Simulation summary

- NaGe2N3 in No. 36: r2SCAN volume 12.2 Å³/atom
- CaCoGe2O6 in C2/c, double counting: following, bands: pbesol, kelvin: 600: PBEsol+DMFT at 600 K with no U on the anions, paramagnetic paramagnet's gap by DMFT 1.56 eV, paramagnet's largest lasting local moment along one axis by DMFT 2.83 μB, largest instantaneous local moment along one axis by DMFT 2.86 μB
- AlSiCN in P3m1: diffusion Monte Carlo on cohesion (with LDA's fixed nodes) cohesive energy by diffusion Monte Carlo 6.13 eV per atom
- Sc4Sr3O9 in No. 155: r2SCAN+rVV10 density 4.49 g/cm³, energy above competing phases 46 meV/atom, cohesive energy 6.61 eV/atom
- orthorhombic SiS2: the RPA on a reaction (on r2SCAN's orbitals) energy to give off solid S by the RPA 1.16 eV per S atom
- Co8MgSc3(11-20) surface in No. 160: r2SCAN work function 3.94 eV
- α-V2Zn2O7(001) surface: r2SCAN surface energy 0.68 J/m2
- KInO2 in R-3m: AFQMC on cohesion (with the RPA's size correction) cohesive energy by AFQMC 4.094 eV per atom, share of the cohesive energy that comes from correlation 46 %
- V5S8 in No. 12: r2SCAN shear modulus 51 GPa, Young's modulus 124 GPa
- VHfGe(001) surface in No. 139: r2SCAN surface energy 2.03 J/m2
- PaCl5(130) surface in No. 15: r2SCAN+rVV10 surface energy 0.10 J/m2
- Pt2BaP3 in No. 14: derived from G0W0@HSE06 widening of HSE06's gap by G0W0 0.07 eV